First-principles data

Task: estimate the r²SCAN result for cubic Sr4Pb4FeAl3V4O24 in No. 215.
Answer: bulk modulus 174 GPa

Task: estimate the r²SCAN result for tetragonal KNa3B32P36 in No. 115.
Answer: ΔHf -0.46 eV atom⁻¹

Q: What does r2SCAN+rVV10 give for orthorhombic Hf4ZnPb2 in No. 65?
A: The ΔHf is -0.10 eV atom⁻¹.

Task: estimate the HSE06 result for Ga3Al4SbAs6 in R3.
Answer: ΔHf -0.50 eV atom⁻¹

Q: What does r²SCAN give for trigonal GeSb2Br2 in No. 164?
A: The electronic dielectric permittivity εel (r2SCAN meta-GGA) is 8.57.

Task: estimate the r2SCAN0 result for Ca7Mg16PtF48 in Cm.
Answer: calculated energy band gap 5.11 eV

Task: estimate the BEEF-vdW, on RPBE's structures result for the (0001) surface of 1T-Ta2CS2 in P-3m1 (slab: large).
Answer: H adsorption energy (BEEF-vdW) 1.03 eV

Task: estimate the r2SCAN+D4 result for rhombohedral GeSb2Se4 in No. 160.
Answer: ΔHf -0.23 eV atom⁻¹